Simulation summary

Within B3LYP-D4/C-PCM, the second transition state in the aqueous cleavage of the Al-O bond of Al(OH)2(H2O)-OSi(OH)3 (a cluster model of a silicate of Al) by H2PO4⁻ (3 further explicit waters, etchant at 1 mol/L, a path on which the metal first binds the new group; at this point: H transfer) is found to have an aluminum–oxygen separation along the bond to the leaving group of 1.918 angstrom and a modulus of the imaginary frequency ω_i of 544 cm-1.
the intermediate species in Al–O bond rupture via Cl⁻ attack on Al(OH)2(H2O)-OAl(OH)2(H2O) (a molecular model of Al2O3) in aqueous medium (3 further explicit waters, etchant at 1 mol/L, a path on which the metal first binds the new group; at this point: with the bond whole and a new group other than water on the metal) was studied in B3LYP-D4/C-PCM, where its aluminum–oxygen separation along the bond to the leaving group equals 1.795 angstrom, its new Al–Cl bond length equals 2.185 angstrom and its angle between the newly bound group and the leaving group at the reaction center equals 107 deg.